First-principles data

crystal	system	method	σ$_n$ at ε = 18% [GPa]	σ$_n$ at ε = 21% [GPa]	σ$_n$ at ε = 24% [GPa]	σ$_n$ at ε = 25.5% [GPa]	σ$_n$ at ε = 26.25% [GPa]	σ$_n$ at ε = 27% [GPa]
ideal, defect-free CsCl-type NiAl lattice	pulled normal to (112) at 0 K with the lateral lattice held and no shear, in its smallest cell, which allows no slip, tension positive	r2SCAN meta-GGA	28.2	29.3	29.7	29.7	29.7	29.6